Computed values

## Ba2Hg3Pd7O14 (C2/m)
r2SCAN results
shear modulus: 36.1 GPa
Young's modulus: 97.0 GPa
Poisson ratio: 0.34
density: 8.40 g/cm³
hydrostatic bulk modulus: 93.9 GPa
universal anisotropy index: 0.99

## Y₂Te₂S (No. 72)
r2SCAN+rVV10 results
shear modulus: 23.8 GPa
Young's modulus: 63.0 GPa
Poisson ratio: 0.33
density: 5.28 g/cm³
hydrostatic bulk modulus: 58.7 GPa
universal anisotropy index: 0.77

## AgNiP4O12 (C2/c)
r2SCAN+U results
shear modulus: 31.9 GPa
Young's modulus: 80.6 GPa
Poisson ratio: 0.26
density: 3.58 g/cm³
hydrostatic bulk modulus: 52.7 GPa
universal anisotropy index: 0.97

## Y2RhSi3 (Fmmm)
r2SCAN results
shear modulus: 71.1 GPa
Young's modulus: 176 GPa
Poisson ratio: 0.24
density: 5.24 g/cm³
hydrostatic bulk modulus: 108 GPa
universal anisotropy index: 0.44

## InRu₄Sc₃ (No. 166)
r2SCAN results
shear modulus: 69.4 GPa
Young's modulus: 182 GPa
Poisson ratio: 0.31
density: 8.32 g/cm³
hydrostatic bulk modulus: 160 GPa
universal anisotropy index: 0.01

## Ru₂ScBa₃O₉ (No. 164)
r2SCAN results
shear modulus: 99.5 GPa
Young's modulus: 249 GPa
Poisson ratio: 0.25
density: 6.69 g/cm³
hydrostatic bulk modulus: 167 GPa
universal anisotropy index: 0.02

## MnTi₂Zr (No. 123)
r2SCAN results
shear modulus: 47.0 GPa
Young's modulus: 126 GPa
Poisson ratio: 0.34
density: 6.04 g/cm³
hydrostatic bulk modulus: 125 GPa
universal anisotropy index: 0.68

## Al₄Ni₄Ca₃ (No. 217)
r2SCAN results
shear modulus: 40.3 GPa
Young's modulus: 104 GPa
Poisson ratio: 0.29
density: 3.84 g/cm³
hydrostatic bulk modulus: 81.3 GPa
universal anisotropy index: 0.03